{"formula": "corundum (aluminum(III) oxide)", "case": "arsenic on the aluminum site, charge -3, spin 1/2, about C1 symmetry, nucleus: As with 2 O at 1.99 to 2.01 Å, part of the defect and with the most spin", "xc": "DD-PBE0 on HSE06 geometries", "remark": "this charge is never the stable one; the sign means little, as η is near 1", "quadrupole coupling eQVzz/h of ⁷⁵As [MHz]": -455}
{"formula": "gaseous NiO2", "case": "name: nickel dioxide", "xc": "PBE0-D3(BJ)//ωB97X-D3(BJ)", "remark": "a ground state's spin is unsure", "adiabatic ionization energy [eV]": 10.63}
{"formula": "amorphous InGaZnO4 (cooled at 270 K/ps)", "case": "Zn atom (bonded to 4 O; to 3 O without the defect; 3.82 Å from the defect) at interstitial H (charge -1; as H on metal; nearest metals Zn at 1.6 Å, Zn at 1.8 Å, In at 2.7 Å, Zn at 3.2 Å and Zn at 3.6 Å)", "xc": "DFT (r2SCAN)", "remark": "such values missed their lab check; a learned potential made the glass; the structure isn't a minimum in HSE06; usually not the lowest form at this charge", "quadrupole coupling C_Q of ⁶⁷Zn [MHz]": 46.5, "field-gradient asymmetry η": 0.25}
{"formula": "single gas-phase pair of neutral O and Ta atoms", "case": "lowest electronic state found, classical scattering by the repulsive part of the potential, by centre-of-mass energy", "xc": "scalar-relativistic r²SCAN", "remark": "not checked against measurements", "momentum-transfer cross section (at 100 eV) [Å²]": 2.70, "momentum-transfer cross section (at 300 eV) [Å²]": 1.71, "momentum-transfer cross section (at 1000 eV) [Å²]": 0.907, "momentum-transfer cross section (at 3000 eV) [Å²]": 0.442}
{"formula": "anatase TiO2 with 2 Y for Ti and 1 O vacancy in 12 formula units", "case": "lowest arrangement found, stress-free, space group P1, the ideal anatase cell's axes a ≤ b", "xc": "r²SCAN+rVV10", "remark": "not checked against measurements; the cell is polar, so this may be a frozen ferroelectric's response; includes local shifts around the defects", "ionic polarization from formal charges [μC/cm²]": 1.5}
{"formula": "a-SiO2 with OH coverage of 4.1 nm⁻²", "case": "C atom (in a molecule with no bond to the surface; bonded to H and 2 C; one of 2 alike) of intact adsorbed pyrrole, coverage 0.69 per nm²", "xc": "r²SCAN on r²SCAN+rVV10 geometries", "remark": "one small patch, and a learned potential made the glass; the surface is metastable, as it has a lower form", "Bader charge of C (ground state) [e]": 0.05, "Bader charge of C (with the core hole, counting its charge) [e]": -1.23, "adsorbate's gain of Bader electrons with the core hole (which overstates the charge transfer)": 0.07}
{"formula": "OSG network (SiCOH) of composition Si32C16O48H32 whose bridging units are 25% CH2", "case": "one CH4 molecule, at one cell's bottleneck, centred 1.63 Å from the nearest atom of the undisturbed glass, closest contact H to H 1.97 Å", "xc": "transition-state theory on r²SCAN+rVV10", "remark": "not checked against measurements; the glass is a bond-switching model; one of the path's saddles is unconfirmed, so the barrier may be too low; uncertain by an order of magnitude or more; a real film may be far more permeable", "log10 of the permeability in mol/(m s Pa) (that cell's, dilute gas, 25 °C)": -22.0, "log10 of the permeability in mol/(m s Pa) (that cell's, dilute gas, 200 °C)": -19.3, "log10 of the permeability in mol/(m s Pa) (that cell's, dilute gas, 400 °C)": -17.9}
{"formula": "amorphous In-Ga-Zn oxide (In:Ga:Zn = 4:2:3)", "case": "O atom (bonded to 1 In and 2 Zn; to 2 In and 2 Zn without the defect; 2.80 Å from the defect) at an O vacancy holding one H (charge -1; as H on metal; the missing O was bonded to 1 In, 1 Ga and 1 Zn; nearest metals Zn at 1.8 Å, In at 1.8 Å, In at 2.8 Å, In at 2.9 Å and Ga at 3.1 Å)", "xc": "LAK on r²SCAN geometries", "remark": "such values missed their lab check; a learned potential made the glass; metals trap two of the electrons, and in HSE06 such forms are almost never as stable as charge +1", "quadrupole coupling C_Q of ¹⁷O [MHz]": -2.38}
{"formula": "amorphous In-Ga-Zn-O (In:Ga:Zn = 5:1:6)", "case": "Ga atom (bonded to 5 O; 3.81 Å from the defect) at interstitial H (charge -1; as a hydroxyl; nearest metals Zn at 2.4 Å, Zn at 2.5 Å, In at 2.7 Å, Zn at 2.9 Å and Zn at 3.3 Å)", "xc": "DFT (r2SCAN)", "remark": "such values missed their lab check; a learned potential made the glass; it may ionize in a larger cell; metals trap two of the electrons, and in HSE06 such forms are almost never as stable as charge +1", "quadrupole coupling C_Q of ⁷¹Ga [MHz]": -21.4, "field-gradient asymmetry η": 0.75}
{"formula": "an adlayer of atomic Br on Mo/Si-terminated tetragonal MoSi2(110)", "case": "1.25 nm² cell", "xc": "r²SCAN+rVV10//rev-vdW-DF2", "remark": "not checked against measurements; the surface itself rearranges", "mean formation energy per adsorbate (8.8 per nm², against Br2(g)) [eV]": -1.68, "mean formation energy per adsorbate (9.6 per nm², against Br2(g)) [eV]": -1.61, "mean formation energy per adsorbate (10.4 per nm², against Br2(g)) [eV]": -1.44}
{"formula": "Ru(CH3COCHCOCH3)3 adsorbed on the (0001) face of ruthenium", "case": "acac: acetylacetonate", "xc": "rev-vdW-DF2", "remark": "this method missed its lab check on binding energies; an adsorbed state has a lower form, perhaps behind a barrier", "harmonic free energy of adsorption at 10 Pa (200 °C) [eV]": -1.39, "harmonic free energy of adsorption at 10 Pa (300 °C) [eV]": -1.00, "harmonic free energy of adsorption at 10 Pa (400 °C) [eV]": -0.61}
{"formula": "bare TiN(100) versus amorphous SiO2 with 4.1 OH per nm²", "case": "initial uptake of RuO4 after the inhibitor (dimethylamino)trimethylsilane (100 Pa; a full layer wherever it stays), precursor at 10 Pa", "xc": "transition-state theory on rev-vdW-DF2//r²SCAN+rVV10 (no better than guessing on published processes)", "remark": "this method missed its lab check on sticking probabilities; first steps on ideal surfaces, not a film's selectivity; one patch of a glass that a learned potential made; the slab has a lower form; this approach missed its lab check on selectivity; uptake on SiO2 may be too high; uptake on TiN(100) may be too high", "log10 of the uptake rate on TiN(100) over that on SiO2 (150 °C)": 13.8, "log10 of the uptake rate on TiN(100) over that on SiO2 (250 °C)": 12.8}
{"formula": "the aqueous cleavage of the Ge-O bond of Ge(OH)2F-OSiH3 (a cluster model of SiGe's oxide) by HF2⁻", "case": "3 further explicit waters, etchant at 1 mol/L, associative path", "xc": "r²SCAN-D4/SMD//B3LYP-D4", "remark": "this method missed its lab check", "Gibbs energy barrier at 25 °C (largest rise from the reactants or any minimum reached first) [kJ/mol]": 31.3, "log10 of the Eyring rate per bond in s⁻¹ (25 °C, 1 mol/L of etchant)": 7.3}
{"formula": "t-Hf0.5Zr0.5O2:Sr (P42/nmc) with 6.25% Sr on the cation sublattice and 3.12% charge-compensating V_O on the O sublattice", "case": "stress-free, one quasi-random Hf15Zr15Sr2O62 cell", "xc": "DFT (r2SCAN)", "remark": "the same calculation in r2SCAN+rVV10 missed its lab check; the tetragonal cell is distorted, and is tetragonal only on average", "energy relative to the polar Pca21 phase [meV per formula unit]": -18.7}
{"formula": "elementary step *Al(CH3CH(CH3)O)Cl → *Al(CH3CH(CH3)O) + *Cl on the Al termination of Al3Ti(110)", "xc": "optB88-vdW//rev-vdW-DF2", "remark": "the same calculation in rev-vdW-DF2 missed its lab check; the top lies below the separated reactants or products", "activation barrier from the adsorbed reactant [eV]": 0.91}
{"formula": "interstitial N2 in amorphous In-Zn-O (In:Zn = 1:3)", "case": "at a site beside a void where it rests at charge 0 as an N2 molecule, with N bonded to Zn at 2.23 Å, and N bonded to Zn at 2.38 Å, Fermi level at the conduction band minimum, against N2 gas", "xc": "DD-PBE0", "remark": "a learned potential made the glass; not checked against measurements; without dispersion; one site in one model", "formation energy (charge 0) [eV]": 2.84}
{"formula": "amorphous In-Ga-Zn-O (In:Ga:Zn = 3:1:1)", "case": "O atom (bonded to 1 In, 1 Ga and 1 Zn; 3.72 Å from the defect) at an O vacancy holding one H (charge -1; as H on metal; the missing O was bonded to 2 In and 1 Zn; nearest metals In at 1.6 Å, In at 2.1 Å, In at 2.2 Å, Zn at 2.6 Å and Zn at 3.1 Å)", "xc": "LAK on r²SCAN geometries", "remark": "such values missed their lab check; a learned potential made the glass; it may ionize in a larger cell; metals trap two of the electrons, and in HSE06 such forms are almost never as stable as charge +1", "quadrupole coupling C_Q of ¹⁷O [MHz]": 3.93}
{"formula": "bare W(110)", "case": "bis(cyclopentadienyl)dimethylhafnium adsorbed on a full inhibitor layer of butanethiol (bound by BuSH → C4H9* + S* + ½ H2; 2.7 per nm²), 1.48 nm² cell", "xc": "rev-vdW-DF2//r²SCAN+rVV10", "remark": "not checked against measurements", "molecular adsorption energy (negative if bound) [eV]": -0.69}
{"formula": "atomic tungsten adsorbed on tetragonal WSi2(112) with Si termination", "xc": "rev-vdW-DF2", "net Bader charge on the adsorbate [e]": -0.07, "work function change on adsorption (one adsorbate per 1.24 nm²) [eV]": -0.16, "highest harmonic wavenumber of the adsorbate [cm-1]": 160}
{"formula": "a Si dangling bond (backed by two Si and one Ge) near the interface of HfO2/SiO2 on Si0.75Ge0.25(001) strained to Si", "case": "0.4 Å into the Si0.75Ge0.25 from interface 1, the upper (001) face of Si0.75Ge0.25 against SiO2, total charge 0, reaction: among the atoms of Si• + HF, a step that breaks Ge-Si, Hf-F and O-H and forms Si-F and Si-H", "xc": "DFT (r2SCAN)", "remark": "one path at one site in one model; a more direct path may be much lower; not checked against measurements", "energy of the transition state relative to the neutral dangling bond alone and HF in the gas [eV]": 0.95}
{"formula": "polar orthorhombic (Pca21) ZrO2 with Be on 3.12% of the cation sites and compensating vacancies on 1.56% of the O sites", "case": "(001) film at +2% biaxial strain, one quasi-random Zr31BeO63 cell, single domain, axis 1 the long one and 3 along the polarization as counted from fluorite", "xc": "DFT-PBEsol", "remark": "not checked against measurements", "piezoelectric constant d33,f of a clamped film (along its normal) [pm/V]": -9.10}
{"formula": "single copper atom on the (111) face of gold", "xc": "transition-state theory on r²SCAN+rVV10", "remark": "this method missed its lab check on barriers", "rate per path of hopping in the easiest direction (25 °C) [s⁻¹]": 2.2e+10, "rate per path of hopping in the easiest direction (100 °C) [s⁻¹]": 5.7e+10}
{"formula": "amorphous In-Ga-Zn-O (In:Ga:Zn = 10:1:1)", "case": "In atom (bonded to 6 O; to 5 O without the defect; 3.35 Å from the defect) at an O vacancy (charge +2; the missing O was bonded to 3 In; nearest metals In at 1.7 Å, In at 2.3 Å, In at 2.4 Å, In at 3.1 Å and In at 3.3 Å)", "xc": "LAK on r²SCAN geometries", "remark": "such values missed their lab check, which had only other elements; a learned potential made the glass; includes a lasting rearrangement of the glass; the sign means little, as η is near 1", "quadrupole coupling C_Q of ¹¹⁵In [MHz]": -267}
{"formula": "an extra Ca atom in organosilicate glass (SiCOH) with CH2 as a quarter of its bridges", "case": "charge +1, mean over cells' lowest sites", "xc": "DFT (r2SCAN)", "remark": "this method missed its lab check; the glass is a bond-switching model", "distance from Ca to its nearest atom [Å]": 2.42}